According to PBEsol, Ti-substituted Pbca HfO₂ (antipolar orthorhombic), Ti/(all cations) = 12.5% (clamped to the polar phase's (111) plane at -2% biaxial strain, in its own lowest orientation, one quasi-random Hf28Ti4O64 cell) (remark: not checked against measurements) has a shortest edge of the pseudocubic cell of 4.921 Å, a middle edge of the pseudocubic cell of 4.981 Å and a longest edge of the pseudocubic cell of 5.155 Å.
At the r²SCAN+rVV10 level, tetragonal (P42/nmc) Hf0.5Zr0.5O2 with Al on 3.12% of the cation sites, Gd on 3.12% of the cation sites and compensating vacancies on 1.56% of the O sites (stress-free, one quasi-random Hf15Zr15AlGdO63 cell) (remark: not checked against measurements) shows a shortest edge of the pseudocubic cell of 5.075 Å, a middle edge of the pseudocubic cell of 5.076 Å and a longest edge of the pseudocubic cell of 5.186 Å.
At the PBEsol level, antipolar orthorhombic (Pbca) Hf0.5Zr0.5O2 with Sr on 6.25% of the cation sites and W on 6.25% of the cation sites (stress-free, one quasi-random Hf14Zr14Sr2W2O64 cell) (remark: not checked against measurements) shows a shortest edge of the pseudocubic cell of 5.037 Å, a middle edge of the pseudocubic cell of 5.090 Å and a longest edge of the pseudocubic cell of 5.240 Å.
According to LDA, tetragonal P42/nmc Hf₀.₅Zr₀.₅O₂ co-doped with La on 6.25% of cation sites and Cl on 3.12% of anion sites (stress-free, one quasi-random Hf15Zr15La2O62Cl2 cell) (remark: not checked against measurements; the tetragonal cell is distorted, and is tetragonal only on average) has a shortest edge of the pseudocubic cell of 5.095 Å, a middle edge of the pseudocubic cell of 5.133 Å and a longest edge of the pseudocubic cell of 5.182 Å.
At the PBEsol level, La/Ta-codoped ZrO₂ in the antipolar Pbca phase, 6.25 cation% La and 6.25 cation% Ta (clamped to the polar phase's (001) plane at 0% biaxial strain, in its own lowest orientation, one quasi-random Zr28La2Ta2O64 cell) (remark: not checked against measurements) shows a shortest edge of the pseudocubic cell of 5.058 Å, a middle edge of the pseudocubic cell of 5.086 Å and a longest edge of the pseudocubic cell of 5.276 Å.
According to PBEsol, tetragonal (P42/nmc) HfO2 with Sc on 12.5% of the cation sites and Mo on 6.25% of the cation sites (stress-free, one quasi-random Hf26Sc4Mo2O64 cell) (remark: not checked against measurements; the tetragonal cell is distorted, and is tetragonal only on average) has a shortest edge of the pseudocubic cell of 5.043 Å, a middle edge of the pseudocubic cell of 5.066 Å and a longest edge of the pseudocubic cell of 5.153 Å.
At the r²SCAN+rVV10 level, (Sr, Ta)-codoped t-ZrO₂ (P42/nmc) with dopants on 6.25% and 12.5% of cation sites, respectively (stress-free, one quasi-random Zr26Ta4Sr2O64 cell) (remark: not checked against measurements; the tetragonal cell is distorted, and is tetragonal only on average) shows a shortest edge of the pseudocubic cell of 5.096 Å, a middle edge of the pseudocubic cell of 5.121 Å and a longest edge of the pseudocubic cell of 5.314 Å.
At the PBEsol level, antipolar orthorhombic (Pbca) ZrO2 with K on 6.25% of the cation sites and compensating vacancies on 4.69% of the O sites (stress-free, one quasi-random Zr30K2O61 cell) (remark: not checked against measurements) shows a shortest edge of the pseudocubic cell of 5.013 Å, a middle edge of the pseudocubic cell of 5.138 Å and a longest edge of the pseudocubic cell of 5.264 Å.
According to r²SCAN+rVV10, Y:Hf₀.₅Zr₀.₅O₂ in the antipolar Pbca phase, 12.5 cation% Y, with compensating V_O on 3.12% of O sites (clamped to the polar phase's (111) plane at +2% biaxial strain, in its own lowest orientation, one quasi-random Hf14Zr14Y4O62 cell) (remark: not checked against measurements) has a shortest edge of the pseudocubic cell of 5.109 Å, a middle edge of the pseudocubic cell of 5.167 Å and a longest edge of the pseudocubic cell of 5.273 Å.
At the HSE06 level, monoclinic (P21/c) HfO2 with Ba on 3.12% of the cation sites and W on 3.12% of the cation sites (stress-free, one quasi-random Hf30BaWO64 cell) (remark: not checked against measurements) shows a shortest edge of the pseudocubic cell of 5.155 Å, a middle edge of the pseudocubic cell of 5.191 Å and a longest edge of the pseudocubic cell of 5.321 Å.
At the PBEsol level, (Ca,Ta)-codoped Hf₀.₅Zr₀.₅O₂ in the non-polar Pbcn phase, with Ca on 3.12% and Ta on 6.25% of cation sites (stress-free, one quasi-random Zr15Hf14Ta2CaO64 cell) (remark: not checked against measurements) shows a shortest edge of the pseudocubic cell of 4.937 Å, a middle edge of the pseudocubic cell of 5.204 Å and a longest edge of the pseudocubic cell of 5.709 Å.
According to r²SCAN+rVV10, antipolar orthorhombic (Pbca) HfO2 with La on 6.25% of the cation sites and P on 6.25% of the cation sites (stress-free, one quasi-random Hf28La2P2O64 cell) (remark: not checked against measurements) has a shortest edge of the pseudocubic cell of 5.090 Å, a middle edge of the pseudocubic cell of 5.105 Å and a longest edge of the pseudocubic cell of 5.243 Å.